First-principles data

NaMgIn₂Br₅ (Cmc2₁, No. 36) was studied in r2SCAN+rVV10, where its average Bader charge of Na equals 0.86 e, its average Bader charge of Mg equals 1.72 e, its average Bader charge of In equals 0.74 e and its average Bader charge of Br equals -0.81 e.
CsLiGa₂H₈ (R3̄, No. 148) was studied in r2SCAN meta-GGA, where its average Bader charge of Cs equals 0.85 e, its average Bader charge of Li equals 0.91 e, its average Bader charge of Ga equals 1.10 e and its average Bader charge of H equals -0.49 e.
Na5Ce3Te8 (R-3m) was studied in r2SCAN+rVV10, where its average Bader charge of Na equals 0.85 e, its average Bader charge of Ce equals 1.72 e and its average Bader charge of Te equals -1.18 e.
Within r2SCAN meta-GGA, NbW₄Ir₅ (P4/mmm, No. 123) is found to have an average Bader charge of Nb of 1.14 e, an average Bader charge of W of 0.92 e and an average Bader charge of Ir of -0.97 e.
HfTiMnFe (F4̄3m, No. 216) was studied in r2SCAN meta-GGA, where its average Bader charge of Hf equals 1.06 e, its average Bader charge of Ti equals 1.11 e, its average Bader charge of Mn equals -0.93 e and its average Bader charge of Fe equals -1.24 e.
Y2Cu2Al (Immm) was studied in r2SCAN meta-GGA, where its average Bader charge of Y equals 1.52 e, its average Bader charge of Cu equals -1.50 e and its average Bader charge of Al equals -0.05 e.
Na₂AcNpO₆ (P2₁/c, No. 14) was studied in r2SCAN meta-GGA, where its average Bader charge of Na equals 0.88 e, its average Bader charge of Ac equals 2.32 e, its average Bader charge of Np equals 2.92 e and its average Bader charge of O equals -1.17 e.
Within r2SCAN meta-GGA, Hf2TiCu (P4/mmm) is found to have an average Bader charge of Hf of 0.30 e, an average Bader charge of Ti of 0.59 e and an average Bader charge of Cu of -1.19 e.
MgSiP2 (Pna21) was studied in r2SCAN meta-GGA, where its average Bader charge of Mg equals 1.62 e, its average Bader charge of Si equals 2.14 e and its average Bader charge of P equals -1.88 e.
Within r2SCAN meta-GGA, Pd₄Ag₃Au₄ (Immm, No. 71) is found to have an average Bader charge of Pd of -0.02 e, an average Bader charge of Ag of 0.23 e and an average Bader charge of Au of -0.15 e.
Sr13Ca2 (P-1) was studied in r2SCAN meta-GGA, where its average Bader charge of Sr equals 0.18 e and its average Bader charge of Ca equals -1.20 e.
SrMgNi₄ (F4̄3m, No. 216) was studied in r2SCAN meta-GGA, where its average Bader charge of Sr equals 1.14 e, its average Bader charge of Mg equals 1.52 e and its average Bader charge of Ni equals -0.66 e.